Calculated properties

According to RPBE//r2SCAN+rVV10, the etch step (*O)3SiF + HF(g) → (*O)2SiF2 + *OH (HF breaking the Si-O back bond; biaxially strained by +4%) on α-cristobalite SiO₂(101) slab terminated by 4.9 single Si–OH groups per nm² of surface (1.76 nm² cell) (remark: r2SCAN+rVV10 missed its lab check on barriers; a higher saddle may lie on the way) has an activation barrier (from the adsorbed state) of 1.59 eV, a transition-state energy (relative to the separated reactants) of 1.17 eV and a reverse barrier of 0.94 eV.